bare, unpassivated (110) GaAs / PBEsol ΔSCF on r2SCAN+rVV10 geometries (remark: its calibration, in a metal, may not carry over) / core-level Ga 2p3/2 binding energy (interior line, about 4 Å deep, from the vacuum level, calibrated to one measured line): 1121.66 eV / core-level As 3d5/2 binding energy (interior line, about 4 Å deep, from the vacuum level, calibrated to one measured line): 45.76 eV
dissociative electron attachment to gas-phase Ir(O)H yielding IrO⁻ + H / ωB97M-V//ωB97X-D3(BJ) (remark: not checked against measurements) / thermochemical threshold energy at 0 K: 1.08 eV
the gas-phase dissociation SiH2(tBu) → SiH2 + tBu / CCSD(T)//ωB97X-D3(BJ) (remark: not checked against measurements) / bond dissociation energy at 0 K: 2.37 eV
Cl-doped Σ5 (310)[001] symmetric tilt grain boundary in bcc Mo, substituting for Mo, 6.37 solute atoms per nm² / r2SCAN meta-GGA (remark: the solute changed the boundary's structure) / shortest Cl-Mo distance: 2.41 Å / Bader charge of the Cl solute: -0.79 e / expansion normal to the boundary, relative to the clean one: -0.08 Å
gaseous Hf(MeCp)2⁻, anion of: bis(methylcyclopentadienyl)hafnium / ωB97M-V//ωB97X-D3(BJ) (remark: more diffuse functions might bind the anion more) / ground-state spin multiplicity: 4
layered hexagonal (held flat) AlN with Sc on 50% of the cation sites, stress-free, one quasi-random Al24Sc24N48 cell / r2SCAN meta-GGA (remark: not checked against measurements) / energy relative to the wurtzite phase: 21.2 meV per formula unit
gas-phase reaction B(NEtMe)3 + HF → BF(NEtMe)2 + HNEtMe / transition-state theory on PBE0-D3(BJ) (remark: not checked against measurements; the barrier from the reactants' complex may be much higher) / log10 of the rate per molecule in s⁻¹ under 100 Pa of the co-reactant (200 °C): -2.6 / log10 of the rate per molecule in s⁻¹ under 100 Pa of the co-reactant (300 °C): -1.7 / log10 of the rate per molecule in s⁻¹ under 100 Pa of the co-reactant (400 °C): -1.1
rutile TiO$_2$, (101) film strained 50% of the way to the lattice of MoO2, space group P1, the ideal rutile cell's axes, single domain at 0 K and fixed strain / DFT (PBEsol) (remark: the same calculation in r2SCAN+rVV10 missed its lab check; seems to include a switch that may be irreversible; undoped rutile TiO2 comes out much too soft) / permittivity between fields of ±1 MV/cm (normal to the film): 430 / polarization induced by 1 MV/cm (normal to the film, in the stiffer sense): 37.58 μC/cm² / energy density stored at 1 MV/cm (normal to the film, in the stiffer sense): 16.53 J/cm³
monoclinic InAl$_7$N$_8$ [#8], O$_\text{N}$, an ordered alloy, on the 4b site with 3 Al + 1 In neighbours at a mean 1.92 Å / DD-RSH-CAM / distance from the O atom to its nearest neighbour, Al (charge 0): 1.83 Å / displacement of the O atom from the lattice site (charge 0): 0.28 Å / distance from the O atom to its nearest neighbour, Al (charge -1): 1.75 Å / displacement of the O atom from the lattice site (charge -1): 0.55 Å
reaction W((CH3)3CN)* + O* → W(CH3C(CH2)(CH3)N)* + OH* on W(110) / rev-vdW-DF2 (remark: the barrier may be far too high, as the path may not begin at the reactant's lowest pose) / C-H distance in the transition state (breaking bond): 1.51 Å / H-O distance in the transition state (forming bond): 1.19 Å / magnitude of the transition state's imaginary frequency (rigid slab): 1174 cm-1 / net Bader charge on the adsorbate in the transition state: -1.73 e / zero-point correction to the forward barrier: -0.15 eV
otherwise clean Si(001)-2×1, with its top two layers of Ge, reaction Cl* + H* → HCl(g) (recombinative desorption) at neighbouring atoms of two dimers in one row (Ge-Cl and Ge-H), 2.36 nm² cell / HSE06-D3(BJ)//r2SCAN+rVV10 (remark: r2SCAN+rVV10 missed its lab check on barriers; a state with two lone dangling bonds may have a lower, spin-polarized form) / activation barrier: 1.24 eV / overall barrier (largest rise from any state to a later one, desorption included): 1.66 eV
Ta2B [I4/mcm], r2SCAN structure / PBEsol + Boltzmann transport with a constant mean free path (remark: not checked against measurements; the lattice has imaginary phonons at 295 K in one or more functionals) / transverse orbital magnetoresistance Δρ/ρ (averaged over three axes, with field times mean free path at 100 T nm): 1.1 % / transverse orbital magnetoresistance Δρ/ρ (averaged over three axes, with field times mean free path at 1000 T nm): 30 % / longitudinal orbital magnetoresistance Δρ/ρ (averaged over three axes, with field times mean free path at 100 T nm): 0.83 % / longitudinal orbital magnetoresistance Δρ/ρ (averaged over three axes, with field times mean free path at 1000 T nm): 21 %
gas-phase bond fission of BF$_2$I yielding BF$_2$ + I / B2GP-PLYP-D3(BJ)//ωB97X-D3(BJ) (remark: not checked against measurements) / bond dissociation energy at 0 K: 3.45 eV
zinc-blende BP [F-43m], Ga on B's site, neutral, 1e20 defects/cm³ / HSE06 (partly with r2SCAN force constants) + T-matrix and Boltzmann transport (remark: the same calculation in r2SCAN missed its lab check) / mean phonon-defect scattering rate (1.5 THz): 0.16 ns⁻¹ / mean phonon-defect scattering rate (2 THz): 0.61 ns⁻¹ / mean phonon-defect scattering rate (3 THz): 5.5 ns⁻¹ / mean phonon-defect scattering rate (4 THz): 72 ns⁻¹ / mean phonon-defect scattering rate (6 THz): 100 ns⁻¹ / mean phonon-defect scattering rate (8 THz): 100 ns⁻¹
amorphous In-Zn oxide (In:Zn = 2:1), hydroxyl's O at interstitial H (charge +1) / r2SCAN ΔSCF (remark: a learned potential made the glass; some sites include a lasting rearrangement of the glass) / scatter (1σ) of the core-level O 1s binding-energy shift (over 8 sites): 0.40 eV
α-cristobalite SiO2(101) with 4.9 single silanols per nm², Sn atom (in a molecule with no bond to the surface; bonded to 4 N) of intact adsorbed Sn(NMe2)4, coverage 0.61 per nm² / r2SCAN on r2SCAN+rVV10 geometries / Bader charge of Sn (ground state): 2.07 e / Bader charge of Sn (with the core hole, counting its charge): 2.26 e / adsorbate's gain of Bader electrons with the core hole (which overstates the charge transfer): 0.09
polar orthorhombic (Pca21) ZrO$_2$ with Ge on 9.38% of the cation sites, stress-free, one quasi-random Zr29Ge3O64 cell, uniform polarization reversal with oxygen crossing the cation planes, through Pbcm / r2SCAN+rVV10 (remark: not checked against measurements; the polar phase is strongly distorted) / switching barrier: 163.1 meV per formula unit / energy of the reversed state relative to the start, with the dopants left in place: -0.9 meV per formula unit / spontaneous polarization (half the charge switched along c): 84.0 μC/cm²
gaseous P(SiH3), name: (silyl)phosphorus / ωB97M-V//ωB97X-D3(BJ) (remark: not checked against measurements) / vertical ionization energy: 9.49 eV / adiabatic ionization energy (the cation is rearranged): 7.89 eV / vertical electron affinity: 1.47 eV / adiabatic electron affinity: 1.65 eV / anion vertical detachment energy: 1.77 eV
amorphous In-Ga-Zn oxide (In:Ga:Zn = 10:1:1), In atom (bonded to 6 O; 3.76 Å from the defect) at an O vacancy (charge +2; the missing O was bonded to 3 In and 1 Zn; nearest metals In at 2.5 Å, In at 2.5 Å, In at 2.6 Å, Zn at 2.7 Å and In at 3.3 Å) / HSE06 on r2SCAN geometries (remark: such values missed their lab check, which had only other elements; a learned potential made the glass) / quadrupole coupling C_Q of ¹¹⁵In: -247 MHz
interstitial H near the interface of HfO2/SiO2 on Si(110), 2.3 Å into the amorphous HfO2 from interface 3, the second interface of SiO2 with HfO2, bonded to 1 O at charge +1, bonded to 3 Hf at charge -1 / r2SCAN meta-GGA (remark: one site in one model; shallow levels aren't counted; its depth differs with its charge) / stable charge across the gap of Si: 1 e
interstitial boron at the Σ3 (111)[1$\bar{1}$0] symmetric tilt grain boundary in RuAl with the CsCl structure, 1.62 solute atoms per nm² / RPBE (remark: not checked against measurements) / segregation energy from the same sort of site in bulk RuAl (negative if bound) (most stable site): -0.11 eV
orthorhombic TiSi$_2$ [#70], Rh diffusion by exchange with a vacancy, on Ti's site, paired with a vacancy of Ti, axes a < b < c / RPBE on r2SCAN geometries (remark: the same calculation in r2SCAN missed its lab check; an upper bound) / activation energy of diffusion at a fixed vacancy concentration: 3.38 eV
*CCO → *C2 + *O on Ru(0001) predosed with oxygen to 13.8 atoms nm⁻², 1.02 nm² cell / harmonic transition-state theory on r2SCAN+rVV10//rev-vdW-DF2 (remark: the same calculation in rev-vdW-DF2 missed its lab check on clean surfaces' barriers) / log10 of the forward rate constant in s⁻¹ (200 °C): -35.1 / log10 of the forward rate constant in s⁻¹ (300 °C): -26.9 / log10 of the forward rate constant in s⁻¹ (400 °C): -21.1 / log10 of the backward rate constant in s⁻¹ (300 °C, per site at unit coverages): 4.6
surface dissociation step Ti(NH)Cl* + * → TiNCl* + H* on N/Ti-terminated TiN(100) / rev-vdW-DF2 (remark: this method puts whole depositions too far uphill) / reaction energy (each species adsorbed separately): 1.01 eV
electron-induced cleavage of a free Hf(OH)$_2$ molecule into neutral Hf(OH), the OH⁺ fragment ion and 2 outgoing electrons / PBE0-D3(BJ)//ωB97X-D3(BJ) (remark: not checked against measurements) / thermochemical threshold energy at 0 K: 18.41 eV
gaseous GeHFCl2⁺, doublet, cation of: dichlorofluorogermane / ωB97X-D3(BJ) / Hirshfeld charge on the Ge atom: 0.67 e / Hirshfeld charge on the H atom: 0.07 e / Hirshfeld charge on the F atom: -0.15 e / Hirshfeld charge on each Cl atom: 0.20 e / Hirshfeld spin population on the Ge atom: 0.01 / Hirshfeld spin population on the H atom: 0.00
amorphous LaAlO3, reaction La-O + H2O → La-OH + H-O of one molecule with one La-O bond, at one 2.67 Å bond picked as typical, with the attacked La bonded to 7 O, and the leaving O to 1 Al and 3 La at angles of 100°, 102° and 103° to the bond / PBE0-D3(BJ) on r2SCAN+rVV10 geometries (remark: a learned potential made the glass) / theoretical gap of the cell at Γ (before the molecule comes): 6.00 eV
gaseous RuF3Cl, name: chlorotrifluororuthenium / ωB97M-V//ωB97X-D3(BJ) (remark: a ground state's spin is unsure) / ground-state spin multiplicity: 5
HfO$_2$ on the Ga-terminated GaAs(001) surface, Ga atom (bonded to 2 O at 1.82 to 1.88 Å and 2 As at 2.39 to 2.42 Å; 0.8 Å into the GaAs from the interface) in a stack / r2SCAN ΔSCF on HSE06 geometries (remark: atoms' shifts narrowly missed their lab check; one small model of the interface) / core-level Ga 2p binding-energy shift (relative to the mean line inside the GaAs): 0.00 eV
amorphous ternary oxide containing gallium and zinc in a mole ratio of 1 to 2, O atom (bonded to 3 Ga; 2.58 Å from the defect) at an O vacancy (charge 0; the missing O was bonded to 1 Ga and 2 Zn; nearest metals Ga at 1.5 Å, Zn at 1.6 Å, Zn at 2.0 Å, Ga at 3.1 Å and Zn at 3.6 Å) / LAK on r2SCAN geometries (remark: such values missed their lab check; a learned potential made the glass) / quadrupole coupling C_Q of ¹⁷O: 4.19 MHz
a free-standing (010) film of 4 cation layers cut from polar orthorhombic (Pca21) ZrO2, polar axis c, with 2 × (O replaced by 2 F) on each face per 27 Å² cell / r2SCAN+rVV10 (remark: not checked against measurements; it may have no barrier to the lower form; only metastable) / spacing between cation layers 1 and 2 (counted from the face with the higher vacuum level): 2.365 Å / spacing between cation layers 2 and 3 (counted from the face with the higher vacuum level): 2.681 Å / spacing between cation layers 3 and 4 (counted from the face with the higher vacuum level): 2.555 Å
gaseous MoH2F2⁺, doublet, rearranged, cation of: difluorodihydridomolybdenum / ωB97X-D3(BJ) / zero-point energy: 0.536 eV / lowest harmonic wavenumber: 166 cm-1 / highest harmonic wavenumber: 2620 cm-1